| compound | space group | system | theory | remark | result |
|---|---|---|---|---|---|
| Ag2Ca4GaZn | #166 | - | HSE06 | - | density of states within about 0.2 eV of the Fermi energy 0.429 states/eV per atom |
| ZrTiN | Pmmn | - | HISS | - | density of states within about 0.2 eV of the Fermi energy 0.471 states/eV per atom |
| FeGaIr(10-10) slab | #189 | 4.1 Å film | HSE06 | - | density of states within about 0.2 eV of the Fermi energy 0.365 states/eV per atom; electron spin polarization in an energy window around EF -5.57 %; maximum local spin moment 3.454 μB |
| LaMnP2Ru(100) slab | #119 | 6.0 Å film | HSE06 | - | density of states within about 0.2 eV of the Fermi energy 0.351 states/eV per atom; electron spin polarization in an energy window around EF 19.96 %; maximum local spin moment 3.632 μB |
| Au2InNi | - | (100)-oriented film, about 8 Å thick ({110} on the underlying tetragonal axes), with Ag for the outermost In | GGA-PBEsol | doubtful | density of states within about 0.2 eV of the Fermi energy 0.534 states/eV per atom |
| BaCo2Si2 | #139 | - | GGA-PBEsol | - | density of states within about 0.2 eV of the Fermi energy 0.368 states/eV per atom; Voigt–Reuss–Hill shear modulus 51.33 GPa; Young's modulus (Voigt–Reuss–Hill average) 126.2 GPa; stiffness matrix element C11 164.1 GPa; stiffness matrix element C12 60.59 GPa; stiffness matrix element C13 54.26 GPa |
| C4HfMoZr2(11-20) slab | #160 | 4.8 Å film | N12 | doubtful | density of states within about 0.2 eV of the Fermi energy 0.513 states/eV per atom |
| Zr2Nb | P4/nmm | (001) surface, 11.3 Å film | optPBE-vdW | - | density of states within about 0.2 eV of the Fermi energy 1.625 states/eV per atom |
| HfFeP | Pnma | (100) surface, 15.5 Å film | GGA-PBEsol | - | density of states within about 0.2 eV of the Fermi energy 0.725 states/eV per atom |
| Ca3PdNi | P21/m | - | GGA-PBEsol | - | density of states within about 0.2 eV of the Fermi energy 0.517 states/eV per atom |
| Y2C electride | R-3m | (10-11) surface, 9.1 Å film | MS-B86bl | - | density of states within about 0.2 eV of the Fermi energy 1.003 states/eV per atom |
| HfSTe | #156 | isolated sheet, 2 layers | optB86b-vdW | - | density of states within about 0.2 eV of the Fermi energy 0.218 states/eV per atom |
| Ag3InMg2(11-20) slab | #164 | 9.4 Å film | SCAN+rVV10 | doubtful | density of states within about 0.2 eV of the Fermi energy 0.405 states/eV per atom |
| CaGa2LaPd4(11-20) slab | #187 | 10.9 Å film | TM | doubtful | density of states within about 0.2 eV of the Fermi energy 0.582 states/eV per atom |
| Cu3Zn(0001) slab | #194 | 8.4 Å film | AM05 | - | density of states within about 0.2 eV of the Fermi energy 0.403 states/eV per atom |
| CHf2N2V(11-20) slab | #156 | 4.7 Å film | HSE06 | - | density of states within about 0.2 eV of the Fermi energy 0.298 states/eV per atom |
| AgCo2Cu | #160 | - | r2SCAN+rVV10 | - | density of states within about 0.2 eV of the Fermi energy 0.527 states/eV per atom; ⟨vF⟩ 5.298 10⁵ m/s; electron spin polarization in an energy window around EF -49.03 %; maximum local spin moment 1.970 μB |
| Ag2Ti(10-11) slab | #191 | 6.7 Å film | rev-vdW-DF2 | - | density of states within about 0.2 eV of the Fermi energy 0.961 states/eV per atom |
| Br4F2NbRb2(110) slab | #12 | 5.9 Å film | v2-sregTM | doubtful: a missing or small moment may come from starting with too little spin, or none | density of states within about 0.2 eV of the Fermi energy 0.583 states/eV per atom |
| CoNi2Sn4 | #12 | - | HSEsol+SOC | - | density of states within about 0.2 eV of the Fermi energy 0.370 states/eV per atom |
| BaGa2Ir(11-20) slab | #166 | 4.3 Å film | vdW-DF3-opt1 | - | density of states within about 0.2 eV of the Fermi energy 0.682 states/eV per atom |
| Zr2PtGe | P21/m | (100) surface, 10.2 Å film | GGA-PBEsol | - | density of states within about 0.2 eV of the Fermi energy 0.688 states/eV per atom |
| Mo2NbV6 | #12 | - | r²SCAN | - | density of states within about 0.2 eV of the Fermi energy 1.233 states/eV per atom |
| divanadium trisulfide(11-20) slab | #167 | 5.6 Å film | GGA-PBEsol | - | density of states within about 0.2 eV of the Fermi energy 0.803 states/eV per atom |